{"compound": "LaAuO2", "space_group": "R-3m, No. 166", "method": "HSE06", "theoretical least direct gap [eV]": 3.82, "theoretical band gap with spin-orbit coupling [eV]": 3.44, "theoretical least direct gap with spin-orbit coupling [eV]": 3.45}
{"compound": "Hf2Zn2In", "space_group": "P4/mbm, No. 127", "method": "r²SCAN", "electrons per atom (filled shells, In 5p)": 3.0, "band centre from the Fermi level (filled shells, In 5p) [eV]": -3.25}